crystal, symmetry, functional, mean local plus induced spin moment per Ag atom [Bohr magnetons]
Ag2Be2F7, C2/m, DFT-r2SCAN, 0.50